When RhPt₃Cu₂Al₃ (space group Pmm2) is calculated with r²SCAN, the density of states within about 0.2 eV of the Fermi level is 0.410 states/eV per atom.
When Ag₂CuAl₆ (space group Immm) is calculated with HSE06, the density of states within about 0.2 eV of the Fermi level is 0.255 states/eV per atom.
When Ta7Mo (space group P4/mmm) is calculated with PBEsol, the density of states within about 0.2 eV of the Fermi level is 1.202 states/eV per atom.
We ran PBEsol on Ni₃Fe (space group I4/mmm) (on the lattice of Ni3Al) (remark: doubtful: the average over energy may be far from the value at the Fermi level itself, and can even change the other way) and found that its density of states within about 0.2 eV of the Fermi level is 1.021 states/eV per atom.